DFT results

With r²SCAN + T-matrix and Boltzmann transport, we obtain for Fe on C's site in 3C-SiC (F-43m) (charge +3, 3 unpaired electrons, Fe relaxed off the site, like an interstitial beside a vacancy, no free-carrier scattering, 1e20 defects/cm³) (remark: this method missed its lab check on dopants that give free carriers; the defect's scattering is probably a little low; leaves out scattering by the defect's spin or reorientation; may not be converged in the phonon mesh) a phonon thermal conductivity at room temperature with defect-induced force-constant changes but no mass difference of 211 W/m·K.

With PBEsol (partly with r²SCAN force constants) + T-matrix and Boltzmann transport, we obtain for aluminum in an interstitial position in β-Ga<sub>2</sub>O<sub>3</sub> (C2/m) (charge +3, no free-carrier scattering, averaged over directions) (remark: the same calculation in r2SCAN missed its lab check on dopants that give free carriers; the defect's scattering is probably a little low) a κ<sub>ph</sub> (T = 300 K, n<sub>def</sub> = 1 × 10¹⁷ cm⁻³) of 17.0 W/m·K, a lattice thermal conductivity at room temperature for a defect concentration of 1 × 10¹⁸ cm⁻³ of 16.8 W/m·K, a k<sub>L</sub> (300 K, defect conc. 1e19 cm⁻³) of 15.9 W/m·K, a phononic thermal conductivity at room temperature with 1 × 10²⁰ defects per cubic centimeter of 11.4 W/m·K and a phonon thermal conductivity at room temperature and a defect density of 1 × 10²¹ cm⁻³ of 5.69 W/m·K.